Simulation summary

Task: estimate the r2SCAN+rVV10 result for the band of the Mo-N stretch of NH2 bonded to Mo and N (mixed with the skeletal bend at NH bonded to two Mo and N; one mode per cell) at the reacting site after the step N2H4 → NHNH2* + H* (N2H4 dissociates at a bond to H) on half a monolayer of O in threefold-hollow sites on Mo(110), 2×1 (A_cell = 1.1 nm²) (remark: the product may have lower forms).
Answer: mean length of the stretching bonds 2.284 Å, Cartesian force constant between the bond's two atoms (along the bond) 4.4 eV/Å² and share of the named motion in the band 36 %

Task: estimate the HSE06 hybrid DFT result for a Cu–In defect pair (Cu(i)–In(Hf)) in monoclinic HfO2 (space group #14) (charge -1, spin 1/2, about C1 symmetry, nucleus: In with 7 O at 2.16 to 2.34 Å and 1 Cu at 2.58 Å, part of the defect, 2.58 Å from the atom with the most spin) (remark: this charge is never the stable one).
Answer: quadrupole coupling eQVzz/h of ¹¹⁵In -81.4 MHz, field-gradient asymmetry η 0.73, net spin on the atom (in its Voronoi cell) 0.001 electrons and net s spin on the atom (in its PAW sphere) 0.001 electrons

Q: What does HSE06 hybrid DFT give for a N–Sc defect pair (N(i)–Sc(Al)) in wurtzite AlN (space group #186) (charge +1, spin 1, about Cs symmetry, nucleus: N with 1 N at 1.26 Å, 1 Al at 1.83 Å and 1 Sc at 2.14 Å, part of the defect and with the most spin)?
A: The net p spin on the atom (in its PAW sphere) is 0.614 electrons.

Q: What does r2SCAN meta-GGA give for an In atom (bonded to 5 O; 3.19 Å from the defect) at interstitial H (charge +1; as a hydroxyl; nearest metals Zn at 2.4 Å, Zn at 2.6 Å, Zn at 2.6 Å, Zn at 2.8 Å and Zn at 2.9 Å) in amorphous InZnO_x (In/Zn = 1/5) (remark: such values missed their lab check, which had only other elements; a learned potential made the glass; includes a lasting rearrangement of the glass)?
A: The quadrupole coupling C_Q of ¹¹⁵In is -165 MHz and the field-gradient asymmetry η is 0.14.

Q: What does optB86b-vdW on r2SCAN geometries give for Li diffusing interstitially in Ti2AlN (titanium aluminum nitride) (space group #194) (remark: not checked against measurements; a structure wasn't relaxed in its final electronic state)?
A: The migration barrier (within the (001) plane) is 0.53 eV, the upper bound on the migration barrier (in all three dimensions) is 3.92 eV and the solution energy at the highest saddle (against bulk Li) is 2.42 eV.

Task: estimate the GGA-PBEsol result for the band of the Ge-Si stretch of SiH bonded to two Cl and Ge (one mode per cell) at the reacting site after the step SiH2Cl2(g) → SiHCl2* + H* (at two bonded surface atoms (bare Ge and bare Ge)) on otherwise H-covered Si(110) (1.3 nm² cell) (remark: the product may have lower forms).
Answer: mean length of the stretching bonds 2.400 Å

Q: What does LAK on r2SCAN geometries give for a Ga atom (bonded to 4 O; 3.52 Å from the defect) at interstitial H (charge +1; as a hydroxyl; nearest metals Ga at 2.4 Å, Zn at 2.5 Å, In at 2.9 Å, Zn at 3.0 Å and Ga at 3.3 Å) in melt-quenched amorphous InGaZnO4 (quench rate 3 K/ps) (remark: such values missed their lab check; a learned potential made the glass; the sign means little, as η is near 1)?
A: The quadrupole coupling C_Q of ⁷¹Ga is 12.6 MHz.

Task: estimate the LDA on rescaled PBEsol geometries result for a foreign Co atom on the (0001) crystal face of Ru (space group #194) (type-B close-packed step (triangular microfacet) of the unreconstructed (01-19) vicinal face, alternating A and B steps at a mean spacing of 10.5 Å, Co coverage of one per 8.1 Å of step) (remark: the same calculation in r2SCAN+rVV10 missed its lab check).
Answer: binding energy to the step (from its best terrace site to its best step site, positive if it gathers at steps) 0.16 eV, change in the step energy per length (on moving the Co from the terrace to the step) -19 meV/Å, log10 of the ratio of its best step site's occupancy to its best terrace site's (dilute Boltzmann estimate at 25 °C) 2.6, log10 of the ratio of its best step site's occupancy to its best terrace site's (dilute Boltzmann estimate at 200 °C) 1.7 and log10 of the ratio of its best step site's occupancy to its best terrace site's (dilute Boltzmann estimate at 400 °C) 1.2

Q: What does r2SCAN meta-GGA give for a Si–Hf defect pair (Si(Zr)–Hf(Zr)) in monoclinic O2Zr (charge 0, C1 symmetry, local vibrational mode: the 2nd highest of 3) (remark: its lab check passed, but had no case like this; the structure may be metastable in r2SCAN; may lie within the host's longitudinal optical band)?
A: The isotope shift of the harmonic wavenumber (³⁰Si in place of ²⁸Si at the defect's Si) is -4.8 cm-1.

Q: What does r2SCAN ΔSCF on r2SCAN+rVV10 geometries give for a surface Co atom (bonded to 9 Co, and to Br of the adsorbate; level with the adsorbate-free surface's top heavy atom; one of 6 alike) beside intact adsorbed HfBr4 on bare Co(0001) (coverage 1.19 per nm²) (remark: its lab check passed, but had no case like this; about the mean of a spin-split line)?
A: The core-level Co 2p3/2 binding-energy shift (relative to the substrate's own line) is -0.17 eV, the initial-state part of the Co 2p3/2 shift (relative to the substrate's own line) is -0.18 eV and the final-state (screening) part of the Co 2p3/2 shift (relative to the substrate's own line) is 0.01 eV.

Q: What does binary-encounter-Bethe (BEB) theory on G0W0 levels//ωB97X-D3(BJ) give for gaseous SnH3Ph (name: trihydrido(phenyl)tin) (remark: not checked against measurements)?
A: The total electron-impact ionization cross section at 70 eV is 19.3 Å², the total electron-impact ionization cross section at 100 eV is 18.4 Å², the total electron-impact ionization cross section at 200 eV is 14.1 Å², the total electron-impact ionization cross section at 500 eV is 8.07 Å² and the total electron-impact ionization cross section at 1000 eV is 4.84 Å².

Q: What does r2SCAN+rVV10 give for the band of the Si-O stretch of OH bonded to Si (the higher in wavenumber of 2 such; one mode per cell) at the reacting site before the step O-Hf(C5H5)(NMe2)2* → O-HfH(C5H5)(NMe2)* + MeN=CH2 (earlier: HfCp(NMe2)3 binds at O-H and loses NMe2 as HNMe2) on α-cristobalite SiO2(101) surface with 4.9 single silanol groups per nm² (A_cell = 1.6 nm²)?
A: The mean length of the stretching bonds is 1.609 Å, the Cartesian force constant between the bond's two atoms (along the bond) is 27.8 eV/Å² and the share of the named motion in the band is 77 %.

Task: estimate the RPBE//rev-vdW-DF2 result for CHCHC on Ru/Si-terminated RuSi(110) (CsCl type) with 14.4 Si/nm² precoverage (lateral cell area: 0.97 nm²) (remark: the same calculation in rev-vdW-DF2 missed its lab check on clean surfaces).
Answer: formation energy (against CH4(g) and H2(g)) 4.62 eV and change in adsorption energy from the clean surface (positive if weaker) -0.31 eV

Task: estimate the r2SCAN meta-GGA result for Y-doped polar orthorhombic HfO2 (Pca2₁) with Y on 6.25% of cation sites and charge-compensating vacancies on 1.56% of O sites ((001) epitaxial film, 0% biaxial strain, alloy modeled by one Hf30Y2O63 SQS, polarization reversal of 32 formula units along the lowest path found without constraints) (remark: not checked against measurements; the path passes a structure below both polar states).
Answer: switching barrier 33.6 meV per formula unit

Q: What does LAK on r2SCAN geometries give for an O atom (bonded to 1 In and 3 Zn; 3.69 Å from the defect) at an O vacancy holding one H (charge +1; as H on metal; the missing O was bonded to 4 Zn; nearest metals Zn at 1.9 Å, Zn at 2.0 Å, Zn at 2.0 Å, Zn at 3.0 Å and Zn at 3.5 Å) in amorphous InZnO_x (In/Zn = 1/3) (remark: such values missed their lab check; a learned potential made the glass)?
A: The quadrupole coupling C_Q of ¹⁷O is 2.94 MHz.

Q: What does RPBE give for Au diffusion along the Rh(111)/Ti-terminated TiN(111) coincidence interface (16:13 coincidence cell, rotation angle 13.9°, TiN strained by -0.4% and -0.4%) (remark: the same calculation in r2SCAN missed its lab check; an idealized interface; metastable, as the host can rebuild around the defect)?
A: The migration barrier of the pair of substitutional Au and a vacancy on Rh sites (along [-101]) is 1.70 eV and the migration barrier of the pair of substitutional Au and a vacancy on Rh sites (along [1-21]) is 1.70 eV.

Q: What does harmonic transition-state theory on r2SCAN+rVV10//rev-vdW-DF2 give for dissociation of adsorbed CH2NH2 into CH2NH* and H* on Al-terminated Ni2Al3(10-11) (remark: the same calculation in rev-vdW-DF2 missed its lab check on barriers)?
A: The log10 of the forward rate constant in s⁻¹ (200 °C) is 2.6, the log10 of the forward rate constant in s⁻¹ (300 °C) is 4.5, the log10 of the forward rate constant in s⁻¹ (400 °C) is 5.8 and the log10 of the backward rate constant in s⁻¹ (300 °C, per site at unit coverages) is 0.4.

Q: What does r2SCAN on HSE06 geometries give for a substitutional S impurity at the O site (S(O)) in HfZrO4 (hafnium zirconium oxide) (space group #7) (polar orthorhombic phase, Hf and Zr in alternate (001) planes, charge +3, spin 1/2, on the O site with 2 Hf and 1 Zr at a mean 2.11 Å, about C1 symmetry, nucleus: Zr with 7 O at 1.97 to 2.37 Å, 4.38 Å from the atom with the most spin) (remark: this charge is never the stable one)?
A: The quadrupole coupling eQVzz/h of ⁹¹Zr is 21.1 MHz and the net spin on the atom (in its Voronoi cell) is 0.010 electrons.

Task: estimate the rev-vdW-DF2 result for Al(CH3)3Cl adsorbate on Al/Cu-terminated θ-phase CuAl2(101).
Answer: net Bader charge on the adsorbate -0.84 e, work function change on adsorption (one adsorbate per 1.41 nm²) 0.20 eV and highest harmonic wavenumber of the adsorbate 3017 cm-1

Task: estimate the r2SCAN with HSE06 band edges result for an Au interstitial (Au(i)) in Aurivillius-phase Bi2O9SrTa2 (space group #36) (remark: a lower state may be missing; spin-orbit coupling matters here, and is left out; less sure for a partly filled d or f shell; the host's gap is unsure).
Answer: transition level above valence band (+3/+1) 1.69 eV, transition level below conduction band (+3/+1) 2.08 eV, transition level above valence band (+1/-1) 3.18 eV and transition level below conduction band (+1/-1) 0.59 eV

Q: What does r2SCAN meta-GGA give for the As knock-on in AlAs (aluminum arsenide) (space group #216) (one 17.2 eV recoil event along [0.75 0.4 1] in a 144-atom cell at 0 K, 4-fold coordinated by Al, launched 54° from the vector to a bonded neighbour, initial line of flight passing 1.4 Å from the As atom 3.8 Å ahead) (remark: not checked against measurements)?
A: The energy stored in the relaxed damage is 7.93 eV.

Q: What does r2SCAN+rVV10 on rescaled PBEsol geometries give for the step along [1-10] on the (110) surface of Rh (space group Fm-3m) (unreconstructed, one layer high, from the vicinal (3 3 -1) surface with terraces 5.7 Å wide) (remark: run without spin, though a magnetic state lies lower; such dipoles came out smaller than the few measured ones)?
A: The step dipole moment per period (positive if it lowers the work function) is -0.069 D.

Task: estimate the harmonic transition-state theory on optB88-vdW//rev-vdW-DF2 result for the reaction Ir(C2H4)2(Cp)* → Ir(cyclo[CCHCHCHCH])(C2H4)2* + H* on Ir(111) precovered with 1.2 (Cp) per nm² (lateral cell area: 1.61 nm²) (remark: the same calculation in rev-vdW-DF2 missed its lab check on clean surfaces' barriers; may be too fast, as any rise to the separated fragments isn't counted).
Answer: log10 of the forward rate constant in s⁻¹ (200 °C) 9.6, log10 of the forward rate constant in s⁻¹ (300 °C) 10.1 and log10 of the forward rate constant in s⁻¹ (400 °C) 10.4

Task: estimate the r2SCAN molecular dynamics result for the recoil ejection of AlF2 from the surface of amorphous Al2O3 bearing F, in a rearranged configuration (outward-normal kick to the whole AlF2 group incl. shared ligands, 4 Al-O and 2 F-Al bonds to the surface, Al 2.99 Å below the highest atom, 1.11 nm² cell, 0 K, one trajectory, 22.45 eV recoil) (remark: a learned potential made the glass).
Answer: gain in potential energy (at 6.69 fs) 2.02 eV, gain in potential energy (at 13.68 fs) 4.96 eV, gain in potential energy (at 20.86 fs) 6.76 eV, gain in potential energy (at 29.38 fs) 8.05 eV, gain in potential energy (at 37.49 fs) 9.06 eV and gain in potential energy (at 47.6 fs) 10.02 eV